Computed values

vdW-DF-cx run on cubic zirconium vanadate (space group Pa3̄), arsenic at the oxygen position (As_O) (next to 1 V), 1/28 substitution (remark: doubtful: it includes the strain energy of another functional's geometry) finished: substitutional energy = 5.82 eV
PBEsol run on NaCl-type indium monotelluride, silicon at the indium position (Si_In), 1/16 substitution finished: substitutional energy = 1.09 eV
PBEsol run on K₂HfPoO₆ (space group Fm3̄m), zirconium at the hafnium position (Zr_Hf), 1/4 substitution finished: substitutional energy = 0.08 eV
HSE06 run on L12 Pt₃Sn (space group Pm3̄m), beryllium at the tin position (Be_Sn), 1/8 substitution finished: substitutional energy = 0.91 eV
MACE-MPA-0 (machine-learned potential) run on C11b Ti₂Pd, sodium at the titanium position (Na_Ti), 1/18 substitution finished: substitutional energy = 2.51 eV
PET-MAD-S 1.6 (machine-learned potential) run on Pd₃In (space group Pmmn), magnesium at the indium position (Mg_In), 1/8 substitution finished: substitutional energy = 0.15 eV
r2SCAN run on YPt₄GaAl₂ (space group R3̄m), lead at the gallium position (Pb_Ga), 1/4 substitution finished: substitutional energy = 3.08 eV
SOGGA run on LiWF₆ (space group Fm3̄m), chlorine at the fluorine position (Cl_F), 1/24 substitution (remark: doubtful: it includes the strain energy of another functional's geometry) finished: substitutional energy = 2.31 eV
PBEsol run on 2H-zinc(II) selenide, beryllium at the zinc position (Be_Zn), 1/24 substitution finished: substitutional energy = -0.13 eV
SOGGA run on ScPdSi (space group Pnma), Sn substituting for Si, 1 in 8 (remark: doubtful: it includes the strain energy of another functional's geometry) finished: substitutional energy = 0.83 eV
r2SCAN+rVV10+SOC run on Sn₅Ge₅Si₂ (space group P3m1), lead at the germanium position (Pb_Ge) (site 1 of 5), 1/15 substitution finished: substitutional energy = 0.65 eV
PBEsol run on In₇P₃As₃Sb (space group Imm2), sulfur at the phosphorus position (S_P) (site 2 of 3), 1/6 substitution finished: substitutional energy = -0.06 eV
r2SCAN run on Hf3Co2Zn3 (space group P31m), Fe substituting for Co, 1 in 6 finished: substitutional energy = 0.79 eV
HSE06 run on Zr₂CoNiSb₂ (space group Fdd2), rhodium at the cobalt position (Rh_Co), 1/4 substitution (remark: doubtful: it includes the strain energy of another functional's geometry) finished: substitutional energy = -1.51 eV
r2SCAN+rVV10 run on TaSn₂S₄Se₂ (space group P3̄m1), aluminum at the tin position (Al_Sn), 1/8 substitution finished: substitutional energy = -1.07 eV
MACE-MPA-0 (machine-learned potential) run on Fe₂CoAl (space group Pmmm), silicon at the aluminum position (Si_Al), 1/8 substitution finished: substitutional energy = -0.28 eV
LDA run on infinite-layer CaCuO₂, platinum at the calcium position (Pt_Ca), 1/8 substitution (remark: doubtful: it includes the strain energy of another functional's geometry) finished: substitutional energy = 7.78 eV
optB88-vdW run on HfTiAsP (space group P6̄m2), scandium at the hafnium position (Sc_Hf), 1/8 substitution (remark: doubtful: it includes the strain energy of another functional's geometry) finished: substitutional energy = -0.59 eV
SevenNet-0 (machine-learned potential) run on Y₂MnNi₄P₃ (space group P4̄m2), iron at the manganese position (Fe_Mn), 1/4 substitution finished: substitutional energy = 0.12 eV
MACE-MPA-0+D3(BJ) (machine-learned potential) run on ZnSnAsSb (space group Cc), gallium at the zinc position (Ga_Zn), 1/8 substitution finished: substitutional energy = -0.07 eV
HSE06 run on chalcopyrite zinc silicon phosphide, magnesium at the silicon position (Mg_Si), 1/10 substitution (remark: doubtful: it includes the strain energy of another functional's geometry) finished: substitutional energy = 2.42 eV
PET-OMat-S (machine-learned potential) run on TiMnRuAl (space group F4̄3m), molybdenum at the manganese position (Mo_Mn), 1/8 substitution finished: substitutional energy = 1.13 eV
vdW-DF-C09 run on BaHOI (space group Pnma), Y substituting for Ba, 1 in 8 (remark: doubtful: it includes the strain energy of another functional's geometry) finished: substitutional energy = 1.84 eV
SevenNet-l3i5 (machine-learned potential) run on Ti₅W₃C₄ (space group R3m), vanadium at the tungsten position (site 3 of 3), 1/12 substitution finished: substitutional energy = -0.56 eV
PBEsol run on Sc₄InBiO (space group P2₁/m), antimony at the scandium position (Sb_Sc) (site 1 of 3), 1/16 substitution finished: substitutional energy = 1.27 eV
PBEsol run on Y₇Rh₃ (space group P6₃mc), lutetium at the yttrium position (Lu_Y) (site 1 of 3), 1/28 substitution finished: substitutional energy = -0.08 eV
SevenNet-l3i5 (machine-learned potential) run on ZnSnSb2 (space group I-42d), Be substituting for Zn, 1 in 8 finished: substitutional energy = 0.53 eV
r2SCAN+SOC run on MgLaCuZn (space group F4̄3m), calcium at the magnesium position (Ca_Mg), 1/8 substitution (remark: doubtful) finished: substitutional energy = 0.28 eV
PBEsol run on Mg₂LaPd₂ (space group I4/mmm), scandium at the lanthanum position (Sc_La), 1/5 substitution finished: substitutional energy = 0.88 eV
MACE-MPA-0 (machine-learned potential) run on Al₅Sb₃Te₃ (space group Pm), phosphorus at the tellurium position (P_Te) (2-fold site), 1/9 substitution finished: substitutional energy = 1.15 eV
HSE06 run on TiIrSi (space group Pnma), gold at the iridium position (Au_Ir), 1/8 substitution finished: substitutional energy = 1.95 eV
HSE06 run on SrNiSiN (space group P4/nmm), oxygen at the nitrogen position (O_N), 1/8 substitution finished: substitutional energy = -3.34 eV